InGaZnO<sub>4</sub> with an amorphous structure, Zn atom (bonded to 4 O; 2.73 Å from the defect) at interstitial H (charge -1; as H on metal; nearest metals Zn at 1.7 Å, Ga at 1.7 Å, Zn at 2.7 Å, Ga at 3.2 Å and Ga at 3.2 Å) / r2SCAN meta-GGA (remark: not checked against measurements; a learned potential made the glass; usually not the lowest form at this charge; without the cell's charged background, about 0.2 eV higher per unit of positive charge; with the core hole its sign may differ) / Zn 1s binding energy shift in the initial-state approximation, relative to the Zn mean in the pristine film 0.07 eV / initial-state ΔBE(Zn 1s) vs. the same atom without the defect -0.30 eV